DFT results

Li8N2Te (space group I4_1md), substitutional P on the Te site (P_Te), 1 out of 4; r2SCAN meta-GGA; net magnetic moment of the simulation cell (spin only) 0.975 μB; highest spin moment of any atom 0.143 μB
LaIrAs2 (space group R-3m), (11-20) surface, 4.1 Å film; r2SCAN+SOC; work function Φ 3.6 eV
Ba2HfS2Se2 (space group I4/mmm), (100) surface plane, film 12.3 angstroms in thickness; DFT (PBEsol); surface energy 0.6 J/m²
Li2InGaS4 (space group I-4); SevenNet-0 (machine-learned potential); single-crystal elastic constant C44 25.70 GPa; Poisson's ratio νH in the Hill approximation 0.282; polycrystalline longitudinal sound velocity 4.321 km/s; shear sound speed (polycrystalline) 2.381 km/s; Debye temperature from elastic constants 282.3 K
Ca2Pt2Ge (space group Fdd2); HSE06 hybrid DFT; density of states within about 0.4 eV of the Fermi energy 0.297 states/eV per atom
BaCuSi (space group P2_13), substitutional Sr on the Ba site (Sr_Ba), 1 out of 8; HSE06 hybrid DFT; substitutional energy 0.0 eV
Hg2NbF6 (space group P-31m), (10-10) surface plane, film 8.7 angstroms in thickness; HSE06 hybrid DFT (remark: doubtful: it includes the strain energy of another functional's geometry); surface energy 0.1 J/m²
YNiSiN (space group P4/nmm), (100) surface plane, film 9.0 angstroms in thickness; mBEEF; work function Φ 3.7 eV